Computed values

formula, case, functional, remark, "energy of the transition state less that on the clean surface, both relative to the gas [eV]"
AlH(CH3)2* → Al(CH3)2* + H* on Al/Ni-terminated NiAl(110) with 3.0 Me-amd per nm², "1.64 nm² cell, Me-amd: N,N'-dimethylacetamidinate", r2SCAN+rVV10//rev-vdW-DF2, the same calculation in rev-vdW-DF2 missed its lab check on clean surfaces' barriers; the clean surface's cell may differ in width, 0.60
"surface CoH(PF3)4 splitting into CoH(PF3)3 and PF3, all adsorbed, on Co/Si-terminated CoSi(100) precovered with 2.6 N(CH3)2 per nm²", lateral cell area: 1.56 nm², RPBE//rev-vdW-DF2, "only an estimate, as no saddle converged; the clean surface's value is doubtful", 1.44
reaction HCOOH* → HCO* + OH* on Ru(10-15) precovered with 2.4 Me-amd per nm², "1.69 nm² cell, Me-amd: N,N'-dimethylacetamidinate", rev-vdW-DF2, this method missed its lab check on clean surfaces' barriers; the clean surface's cell may differ in width, 0.30
reaction Ni(Me-amd)2* → Ni(CH3NC(CH3)NCH2)(Me-amd)* + H* on Ni/Si-terminated NiSi(111) precovered with 2.6 Si per nm², "1.54 nm² cell, Me-amd: N,N'-dimethylacetamidinate", r2SCAN+rVV10//rev-vdW-DF2, the same calculation in rev-vdW-DF2 missed its lab check on clean surfaces' barriers; the saddle has no imaginary mode on a rigid slab; DFT didn't follow the whole path; it binds differently on the clean surface, 2.40
the reaction TiCpCl3* + Si* → TiCpCl2* + SiCl* on Si-terminated C54-TiSi2(111) precovered with 8.8 Si per nm², 1.82 nm² cell, r2SCAN+rVV10//rev-vdW-DF2, the same calculation in rev-vdW-DF2 missed its lab check on clean surfaces' barriers; the saddle has no imaginary mode on a rigid slab; the surface itself rearranges; the search may have missed a lower arrangement of the layer; the clean surface's cell may differ in width; the clean surface's value is doubtful, 0.55
reaction Cu(P(CH3)3)(acac)* → Cu(P(CH3)3)* + acac* on Al-terminated θ-CuAl2(001) precovered with 8.2 O per nm², "1.83 nm² cell, acac: acetylacetonate", rev-vdW-DF2, this method missed its lab check on clean surfaces' barriers; the layer has a lower arrangement that the search missed; the saddle has no imaginary mode on a rigid slab; the surface itself rearranges; counts from the reactant's rearranged layer; the search may have missed a lower arrangement of the layer; the saddle is mainly another motion than the bond's breaking; it binds differently on the clean surface; the clean surface's cell may differ in width; the clean surface's value is doubtful, 0.01
the reaction Rh(CH2CHCH2)(CO)2* → Rh(CO)2* + CH2CHCH2* on Al/Rh-terminated RhAl(110) precovered with 15.8 Al per nm², 1.01 nm² cell, rev-vdW-DF2, this method missed its lab check on clean surfaces' barriers; the surface itself rearranges; DFT didn't follow the whole path; the saddle is mainly another motion than the bond's breaking; it binds differently on the clean surface, 0.66
the reaction SiH3CH3* → SiH2CH3* + H* on Si-terminated PtSi(011) (axes b < a < c) precovered with 6.3 Cl per nm², 1.58 nm² cell, RPBE//rev-vdW-DF2, the surface itself rearranges; it binds differently on the clean surface, 0.82
elementary step Si2H6* → SiH3SiH2* + H* on the Si termination of TaSi2(10-12) at 7.9 nm⁻² Br precoverage, lateral cell area: 1.53 nm², optB88-vdW//rev-vdW-DF2, "the same calculation in rev-vdW-DF2 missed its lab check on clean surfaces' barriers; the layer has a lower arrangement that the search missed; the saddle has no imaginary mode on a rigid slab; the surface itself rearranges; the layer rearranges into a higher form than its reference, and a lower one may exist; may include a further rebuilding of the surface; DFT didn't follow the whole path; it binds differently on the clean surface; the clean surface's value is doubtful", 1.74
reaction Ta(CH3)3Cl2* → Ta(CH3)3Cl* + Cl* on Al-terminated Al3Ta(110) precovered with 7.2 Cl per nm², lateral cell area: 1.4 nm², rev-vdW-DF2, "this method missed its lab check on clean surfaces' barriers; the layer has a lower arrangement that the search missed; the barrier may be far too high, as the path may not begin at the reactant's lowest pose; the surface itself rearranges; counts from the reactant's rearranged layer; may include a further rebuilding of the surface; only an estimate, as no saddle converged; it binds differently on the clean surface", 1.28
H loss from adsorbed CH3CH2OH to give CH2CH2OH* and H* on Rh(111) after preadsorption of 1.9 C5H5 per nm², lateral cell area: 1.57 nm², r2SCAN+rVV10//rev-vdW-DF2, the same calculation in rev-vdW-DF2 missed its lab check on clean surfaces' barriers; the slab's lower magnetic state isn't used; it binds differently on the clean surface; the clean surface's cell may differ in width, 0.24
surface reaction NbI5* + H* ⟶ NbI4* + HI* over Si-terminated NbSi2(10-12) with 9.8 nm⁻² of preadsorbed H, lateral cell area: 1.53 nm², r2SCAN+rVV10//rev-vdW-DF2, "the same calculation in rev-vdW-DF2 missed its lab check on clean surfaces' barriers; the barrier may be too high, as the path starts above the reactants' lowest state; the surface itself rearranges; the layer rearranges into a higher form than its reference, and a lower one may exist", 2.03
H loss from adsorbed HCOOH to give COOH* and H* on Mo(321) after preadsorption of 2.4 C5H5 per nm², lateral cell area: 1.67 nm², rev-vdW-DF2, "this method missed its lab check on clean surfaces' barriers; the layer has a lower arrangement that the search missed; the barrier may be far too high, as the path may not begin at the reactant's lowest pose; the clean surface's cell may differ in width", 0.46
splitting of adsorbed H2 into 2 adsorbed hydrogen atoms on the iridium (211) surface carrying 1.8 CH2CHCH2 species per square nanometer, lateral cell area: 1.09 nm², r2SCAN+rVV10//rev-vdW-DF2, the same calculation in rev-vdW-DF2 missed its lab check on clean surfaces' barriers; the saddle is mainly another motion than the bond's breaking; the clean surface's value is doubtful, 0.08
the reaction IrCl3* + Si* → IrCl2* + SiCl* on Si-terminated IrSi(011) (axes b < a < c) precovered with 7.6 Si per nm², 1.57 nm² cell, rev-vdW-DF2, this method missed its lab check on clean surfaces' barriers; the surface itself rearranges; the clean surface was searched harder than the layer; the clean surface's value is doubtful, -0.75
reaction SiH3N(CH3)2* → N(CH3)2* + SiH3* on Si-terminated tetragonal MoSi2(112) precovered with 4.0 N(CH3)2 per nm², lateral cell area: 1.24 nm², RPBE//rev-vdW-DF2, the surface itself rearranges; DFT didn't follow the whole path; it binds differently on the clean surface, 3.39
reaction Co(iPr-dad)2* → Co(CH3CH(CH3)NCHCNCH(CH3)CH3)(iPr-dad)* + H* on Si-terminated CoSi2(111) precovered with 0.7 iPr-dad per nm², "1.49 nm² cell, iPr-dad: 1,4-diisopropyl-1,4-diazabutadiene", RPBE//rev-vdW-DF2, -, 1.11
Si3H8(ads) → SiH3SiH2SiH2(ads) + H(ads) over Si-precovered (14.4 per nm²) Ru/Si-terminated RuSi(110) of the CsCl type, lateral cell area: 0.97 nm², rev-vdW-DF2, this method missed its lab check on clean surfaces' barriers; the clean surface was searched harder than the layer; it binds differently on the clean surface, 3.30
SiH2I2* → SiHI2* + H* on Si-terminated Mo3Si(110) with 8.9 Si/nm² preadsorbed, lateral cell area: 1.35 nm², rev-vdW-DF2, this method missed its lab check on clean surfaces' barriers; DFT didn't follow the whole path; it binds differently on the clean surface, 1.30
"AlCl3(ads) → AlCl2(ads) + Cl(ads) on Al-terminated RuAl(100), PF3-precovered at 1.9 nm⁻²", lateral cell area: 1.07 nm², RPBE//rev-vdW-DF2, the clean surface's value is doubtful, 0.20
reaction Sc(acac)3* → Sc(CH3C(O)CHC(CH2)O)(acac)2* + H* on Al/Sc-terminated Al3Sc(111) precovered with 15.3 Al per nm², "2.03 nm² cell, acac: acetylacetonate", RPBE//rev-vdW-DF2, "the surface itself rearranges; the layer rearranges into a higher form than its reference, and a lower one may exist; it binds differently on the clean surface", 0.08
AlCl3* → AlCl2* + Cl* on Al/Ir-terminated IrAl(110) with 2.9 preadsorbed CH2CHCH2 per nm², lateral cell area: 1.02 nm², optB88-vdW//rev-vdW-DF2, the same calculation in rev-vdW-DF2 missed its lab check on clean surfaces' barriers; the saddle has no imaginary mode on a rigid slab; the clean surface's value is doubtful, -0.23